monoclinic TlRuCl₆ in C2/c
functional: r2SCAN+rVV10
average QTAIM atomic volume of Tl: 25.5 Å3
average QTAIM atomic volume of Ru: 11.9 Å3
average QTAIM atomic volume of Cl: 28.1 Å3

monoclinic FePd₂Te₆ in C2/m
functional: r2SCAN+rVV10
average QTAIM atomic volume of Fe: 12.7 Å3
average QTAIM atomic volume of Pd: 18.1 Å3
average QTAIM atomic volume of Te: 28.7 Å3